Calculated properties

| formula | symmetry | system | theory | remark | result |
|---|---|---|---|---|---|
| monoclinic BiLaO$_{3}$ | P2$_{1}$/c | neutral $\mathrm{V_{Bi}}$, supercell size: 40 atoms | HSE06 | - | calculated widest gap near the Fermi level 1.386 eV; calculated gap between filled and empty levels 1.199 eV; net spin moment of the cell 1 μB; largest spin moment on one atom 0.233 μB |
| MnFe2CoNi6 | P21/m | - | r2SCAN | - | mean distance from Fe to its 12 nearest neighbours 2.503 Å; mean distance from Co to its 12 nearest neighbours 2.491 Å |
| D019 trititanium aluminide | - | (10-10) facet, slab thickness = 9.9 Å | PBEsol | - | surface energy 2.24 J/m2 |
| tetragonal Zn$_{2}$Rh$_{2}$Ba | I4/mmm | (100) facet, slab thickness = 9.0 Å | vdW-DF3-opt2 | - | work function 3.83 eV |
| Ti3B4 | C2/m | Al substituting for B (3-fold site), 1 in 20 | HSE06 | - | density of states within about 0.4 eV of the Fermi level 0.250 states/eV per atom |
| orthorhombic Sn$_{2}$Ni | Pnma | (010) facet, slab thickness = 8.0 Å | r²SCAN+rVV10 | - | surface energy 1.06 J/m2 |
| tetragonal Pt$_{6}$IrFe | I4/mmm | (100) facet, slab thickness = 5.8 Å | HISS | doubtful | work function 5.33 eV |
| tetragonal ZnPt$_{2}$ScLa | I-4m2 | - | HSEsol | - | calculated band gap 0.00 eV |
| rhombohedral CaBaF$_{2}$ | R-3m | (10-10) facet, slab thickness = 7.5 Å | SOGGA | doubtful: it includes the strain energy of another functional's geometry | surface energy 0.51 J/m2 |
| trigonal Cd$_{6}$Se$_{5}$Te | P31m | - | PET-OMAD-S (machine-learned potential) | - | shear modulus (Hill average) 13.86 GPa; Young's modulus (Hill average) 37.97 GPa; elastic constant C11 67.35 GPa; elastic constant C12 41.87 GPa; elastic constant C13 34.86 GPa; elastic constant C33 78.89 GPa |
| rhombohedral CuAg$_{8}$ | R-3 | (0001) facet, slab thickness = 20.8 Å | HSE06 | - | density of states within about 0.2 eV of the Fermi level 0.237 states/eV per atom |
| tetragonal Pd$_{2}$Ca$_{4}$N | I4/mmm | neutral $\mathrm{N_{i}}$, 35-atom supercell, referenced to the pure elements | LDA | doubtful: it includes the strain energy of another functional's geometry | formation energy -1.15 eV |
| cobalt diselenide | - | (100) slab, ~9 Å thick, outermost Se replaced by Te | PBEsol | - | work function 4.64 eV |
| orthorhombic Mn$_{4}$ScLuC$_{4}$ | F222 | - | LDA | doubtful: it includes the strain energy of another functional's geometry | formation energy -0.41 eV/atom |
| rhombohedral VTa$_{2}$TiC$_{3}$ | R3m | $\mathrm{B_{C}}$ (next to 3 Ta and 3 V), 1 out of 12 | r2SCAN | doubtful: the average over energy may be far from the value at the Fermi level itself, and can even change the other way | density of states within about 0.4 eV of the Fermi level 0.548 states/eV per atom |
| YInSe3 | P3m1 | neutral In vacancy, 35-atom cell | SCAN+rVV10 | doubtful | calculated widest gap near the Fermi level 1.199 eV |